Task: estimate the r2SCAN+D3(BJ)-ATM result for a neutral vacancy on the tellurium sublattice in rhombohedral CsLaTe₂ (R-3m) (calculated in a cell of 28 atoms) (remark: doubtful: the moment doesn't fit the electron count, so bands are partly filled on this k-mesh).
Answer: calculated widest gap near the Fermi level 1.446 eV and calculated gap between filled and empty levels 0.000 eV